Calculations on a substitutional Pt dopant next to a substitutional S dopant in c-silicon (μ$_{tot}$(q = +2) = 0 μB, μ$_{tot}$(q = +1) = 1 μB) with HISS (remark: from an extrapolated curve; such barriers missed their lab check, and real ones can be far lower) yield a classical capture barrier from the configuration-coordinate curves (electron capture at charge +2) of 1.42 eV.

Calculations on the reaction In(tfac)2* + F* → In vacancy + InF(tfac)2(g) (tfac = trifluoroacetylacetonate) at a top In atom (originally bonded to 3 O and 3 F) on fluorinated bixbyite In$_2$O$_3$(111) with 3.4 F/nm² (simulation cell with a 1.78 nm² cross-section parallel to the surface) with RPBE//r²SCAN+rVV10 (remark: not checked against measurements; a state may be metastable) yield a desorption energy of the etch product of 0.69 eV.

Calculations on an O atom (neighbours In at 2.04 Å (which has 6 O), Zn at 2.09 Å (5 O), In at 2.23 Å (6 O), In at 2.26 Å (7 O)) in amorphous indium gallium zinc oxide with an atomic ratio of In:Ga:Zn = 2:1:1 (quenched sample no. 8, free of defects, convolved with a 1 eV broadening function, energies calibrated on the observed peak of ZnO) with r²SCAN with half a core hole (remark: not checked against measurements; a learned potential made the glass) yield a peak cross-section of the O K-edge absorption (1st of 5 peaks) of 1.01 Mb, a peak cross-section of the O K-edge absorption (2nd of 5 peaks) of 0.83 Mb, a peak cross-section of the O K-edge absorption (3rd of 5 peaks) of 0.78 Mb, a peak cross-section of the O K-edge absorption (4th of 5 peaks) of 0.90 Mb and a peak cross-section of the O K-edge absorption (5th of 5 peaks) of 0.43 Mb.

Calculations on S occupying a Co site at the coincidence-site-lattice Σ5 (310)[001] symmetric tilt boundary in fluorite CoSi$_2$ (Co substitutional site, 0.2 Å off the boundary plane, 1 solute/0.89 nm²) with r2SCAN meta-GGA (remark: not checked against measurements; the solute has traded sites with a host atom; the solute relaxes over 1 Å off that site) yield a segregation energy from a substitutional site in bulk CoSi2 (negative if bound) of -0.72 eV.

With rev-vdW-DF2, we obtain for Cu(CH3CH(CH2)CH3) adsorbed on Al/Cu-terminated θ-CuAl2(101) (remark: this method missed its lab check; a bond is so stretched that an adsorbate may be little more than its pieces) a formation energy (against Cu(s), CH4(g) and H2(g)) of 2.28 eV.

Calculations on F on O's site next to Sr on Zr's site in monoclinic ZrO2 (space group P21/c) (charge 0, spin 1/2, on the O site with 3 Zr at a mean 2.09 Å, about C1 symmetry, nucleus: F with 2 Zr at 2.09 to 2.23 Å and 1 Sr at 2.30 Å, part of the defect, 3.1 Å from the atom with the most spin) with HSE06 hybrid DFT (remark: this charge is never the stable one) yield a net spin on the atom (in its Voronoi cell) of 0.000 electrons.

Calculations on a gain peak (mostly the O-H stretch of OH bonded to Ru and Si) in the infrared difference spectrum (after less before, reacting groups only, field normal to the surface, 20 cm-1 line width) of the step O-Ru(C5H5)* + H2O → O-Ru(OH)* + CpH (earlier: RuCp2 binds at O-H and loses Cp as CpH) on OH-terminated α-cristobalite SiO$_2$(101) with 4.9 single Si-OH groups per nm² (cell covering 1.6 square nanometres) with r²SCAN+rVV10 (remark: not checked against measurements; the product may have lower forms) yield an infrared intensity gained (per cell, as that of one line of the same height) of 32 km/mol.

Calculations on gaseous Nb(tBu)Cl4 (name: (tert-butyl)tetrachloroniobium) with G0W0@ωB97X-D3(BJ)//ωB97X-D3(BJ) (remark: not checked against measurements) yield a binding energy of occupied level 13 (counted from the highest, with levels of like energy grouped) of 15.7 eV, a binding energy of occupied level 14 (counted from the highest, with levels of like energy grouped) of 16.2 eV, a binding energy of occupied level 15 (counted from the highest, with levels of like energy grouped) of 18.6 eV, a binding energy of occupied level 16 (counted from the highest, with levels of like energy grouped) of 22.9 eV, a binding energy of occupied level 17 (counted from the highest, with levels of like energy grouped) of 24.5 eV and a binding energy of occupied level 18 (counted from the highest, with levels of like energy grouped) of 25.2 eV.